First-principles data

* SnSSe in Pm: MS0 (remark: doubtful: it includes the strain energy of another functional's geometry) formation energy -0.4 eV per atom
* Rh$_{4}$Ga$_{3}$Ge in R3: optPBE-vdW (remark: doubtful: it includes the strain energy of another functional's geometry) formation energy -0.5 eV per atom
* GeCSi$_{6}$ in Cmm2: r2SCAN formation energy 0.3 eV per atom
* Mg$_{4}$ZnTe$_{5}$ in R$\bar{3}$m: vdW-DF-C09 formation energy -0.7 eV per atom
* AlNiO$_{3}$ in R3c: rSCAN (remark: doubtful: it includes the strain energy of another functional's geometry) formation energy -2.2 eV per atom
* GeMg3O4 in R-3m: vdW-DF-C09 (remark: doubtful: it includes the strain energy of another functional's geometry) formation energy -2.4 eV per atom
* La$_{2}$Pd$_{4}$GaAl$_{3}$ in P$\bar{4}$m2: HSE06 formation energy -1.0 eV per atom
* IrRhNi$_{4}$Al$_{6}$ in I4mm: HSE06 formation energy -0.9 eV per atom